Computed values

Task: estimate the r2SCAN+rVV10 result for copper (110) surface, bare before adsorption, with 16.7 × 10¹⁴ Cl atoms/cm² adsorbed (in-plane supercell area: 0.72 nm2) (remark: a rebuilt layer, which a real surface needn't reach).
Answer: broken backbonds per supercell 34

Task: estimate the r2SCAN+rVV10 result for pristine a-InGaZnO4 after adsorption of 3.4 H/nm² (in-plane supercell area: 1.16 nm2) (remark: a rebuilt layer, which a real surface needn't reach; one patch of a glass that a learned potential made).
Answer: broken backbonds per supercell 5

Q: What does r2SCAN+rVV10 give for Si(110) terminated with 1 ML H (one per top Si atom) and carrying an extra 6.4 H/nm² (in-plane supercell area: 1.25 nm2) (remark: a rebuilt layer, which a real surface needn't reach)?
A: The broken backbonds per supercell is 6.

Q: What does r2SCAN+rVV10 give for a rearranged form of bare monoclinic HfO2(001), after replacing 8.5 O per nm² by S (in-plane supercell area: 1.05 nm2) (remark: a rebuilt layer, which a real surface needn't reach)?
A: The broken backbonds per supercell is 1.

Task: estimate the r2SCAN+rVV10 result for initially bare GaN(10-10), after adsorbing 1.0 HF per nm² (0.99 nm² cell).
Answer: broken backbonds per supercell 0.0

Task: estimate the r2SCAN+rVV10 result for platinum (111) surface, bare before adsorption, with 7.5 × 10¹⁴ H atoms/cm² adsorbed (in-plane supercell area: 0.80 nm2) (remark: r2SCAN+rVV10's magnetism here may be an artefact).
Answer: broken backbonds per supercell 0.0

Q: What does r2SCAN+rVV10 give for aluminum (110) surface, bare before adsorption, with 17.8 × 10¹⁴ O atoms/cm² adsorbed (in-plane supercell area: 0.90 nm2) (remark: a rebuilt layer, which a real surface needn't reach)?
A: The broken backbonds per supercell is 41.

Task: estimate the r2SCAN+rVV10 result for initially bare wurtzite ZnO(10-10), after replacing 0.7 O per nm² by 2 Br each (1.34 nm² cell).
Answer: broken backbonds per supercell 0.0

Task: estimate the r2SCAN+rVV10 result for (111)-oriented bixbyite In2O3 with 6.8 oxygen atoms per nm² of its clean surface exchanged for chlorine at 2 Cl per O (in-plane supercell area: 1.78 nm2) (remark: a rebuilt layer, which a real surface needn't reach).
Answer: broken backbonds per supercell 5

Q: What does r2SCAN+rVV10 give for initially bare Ni(110), after adsorbing 8.8 H per nm² (0.68 nm² cell) (remark: its electronic state is in doubt)?
A: The broken backbonds per supercell is 0.0.

Task: estimate the r2SCAN+rVV10 result for the hydroxylated anatase TiO2(001) surface bearing 4.7 terminal OH/nm², after 1.6 OH/nm² were substituted by Br (in-plane supercell area: 1.28 nm2) (remark: a rebuilt layer, which a real surface needn't reach).
Answer: broken backbonds per supercell 1

Task: estimate the r2SCAN+rVV10 result for monolayer MoS2 with 11.5 Cl per nm² adsorbed (in-plane supercell area: 1.40 nm2) (remark: a rebuilt layer, which a real surface needn't reach).
Answer: broken backbonds per supercell 16

Task: estimate the r2SCAN+rVV10 result for Cl-adsorbed TiN(100) (θ = 2.8 Cl/nm², initially adsorbate-free surface) (in-plane supercell area: 0.71 nm2).
Answer: broken backbonds per supercell 0.0

Q: What does r2SCAN+rVV10 give for surface-fluorinated α-Al2O3(0001) having 15.3 bridge-bonded F/nm² and then taking up 1.5 HF/nm² (in-plane supercell area: 1.37 nm2) (remark: a rebuilt layer, which a real surface needn't reach)?
A: The broken backbonds per supercell is 5.

Task: estimate the r2SCAN+rVV10 result for a rearranged fluorine-terminated β-Ga2O3(010) slab (terminal and bridging F) after HF adsorption at 2.9 molecules nm⁻² (in-plane supercell area: 1.37 nm2) (remark: a rebuilt layer, which a real surface needn't reach).
Answer: broken backbonds per supercell 12

Task: estimate the r2SCAN+rVV10 result for restructured a-Si3N4 with NH2 and NH groups after substituting Cl for 1.7 NH2 groups per nm² (in-plane supercell area: 1.16 nm2) (remark: one patch of a glass that a learned potential made).
Answer: broken backbonds per supercell 0.0

Q: What does r2SCAN+rVV10 give for S-adsorbed RuAl(110) (θ = 16.0 S/nm², initially adsorbate-free surface) (in-plane supercell area: 1.00 nm2) (remark: a rebuilt layer, which a real surface needn't reach; r2SCAN+rVV10's magnetism here may be an artefact)?
A: The broken backbonds per supercell is 37.

Q: What does r2SCAN+rVV10 give for initially bare Si0.5Ge0.5(100), with buckled dimers (p(2×2)), after adsorbing 3.3 HF per nm² (1.23 nm² cell) (remark: one random arrangement of the alloy)?
A: The broken backbonds per supercell is 0.0.

Task: estimate the r2SCAN+rVV10 result for a rearranged model of OH-containing a-SiO2 with HF adsorbed at an areal density of 0.7 nm⁻² (in-plane supercell area: 1.45 nm2) (remark: a rebuilt layer, which a real surface needn't reach; one patch of a glass that a learned potential made).
Answer: broken backbonds per supercell 2

Q: What does r2SCAN+rVV10 give for iridium (111) surface, bare before adsorption, with 1.3 × 10¹⁴ S atoms/cm² adsorbed (in-plane supercell area: 0.76 nm2)?
A: The broken backbonds per supercell is 0.0.

Q: What does r2SCAN+rVV10 give for the (0001) surface of AlN, three quarters of its topmost aluminum atoms capped by NH2 and the remainder by NH3, after exchanging 1.0 NH2 per square nanometer for chlorine (in-plane supercell area: 1.00 nm2) (remark: the polar slab has an unscreened field)?
A: The broken backbonds per supercell is 0.0.

Q: What does r2SCAN+rVV10 give for ruthenium (0001) surface, bare before adsorption, with 15.9 × 10¹⁴ Cl atoms/cm² adsorbed (in-plane supercell area: 0.76 nm2) (remark: a rebuilt layer, which a real surface needn't reach)?
A: The broken backbonds per supercell is 9.

Q: What does r2SCAN+rVV10 give for molybdenum (110) surface, bare before adsorption, with 14.3 × 10¹⁴ S atoms/cm² adsorbed (in-plane supercell area: 0.84 nm2) (remark: a rebuilt layer, which a real surface needn't reach)?
A: The broken backbonds per supercell is 9.

Q: What does r2SCAN+rVV10 give for hydroxylated monoclinic ZrO2(-111), with 4.5 bridging OH per nm², after adsorbing 4.5 HCl per nm² (1.33 nm² cell) (remark: a rebuilt layer, which a real surface needn't reach)?
A: The broken backbonds per supercell is 6.

Q: What does r2SCAN+rVV10 give for initially clean Ge(100)-p(2×2) with buckled dimers after adsorption of 1.6 N atoms per nm² (in-plane supercell area: 1.28 nm2) (remark: a rebuilt layer, which a real surface needn't reach)?
A: The broken backbonds per supercell is 3.